* RbLiPaBr6 (space group P-31c): r2SCAN+rVV10 net magnetic moment μ 0.1 μB/atom
* Rb4CuGe2O7 (space group P-1): r2SCAN electron DOS mass m$_{de}$ 18 m_e, effective conduction band density of states (300 K) 1.9e+21 per cm³, ΔE to next CB (same spin) 0.83 eV, DOS effective mass m*$_{DOS}$ (holes) 18 m_e, effective DOS N$_v$ (T = 300 K) 2e+21 per cm³, valence-band separation E$_{v1}$ − E$_{v2}$ within the VBM spin channel 0.82 eV